Computed values

A Zn atom (bonded to 4 O; 3.15 Å from the defect) at interstitial H (charge +1; as a hydroxyl; nearest metals In at 2.7 Å, Zn at 2.8 Å, In at 2.8 Å, In at 3.1 Å and In at 3.1 Å) in melt-quenched amorphous InGaZnO4 (quench rate 270 K/ps) was studied in DFT (r2SCAN) (remark: such values missed their lab check; a learned potential made the glass; includes a lasting rearrangement of the glass), where its zinc-67 quadrupolar coupling C_Q equals 16.5 MHz and its EFG asymmetry parameter η equals 0.67.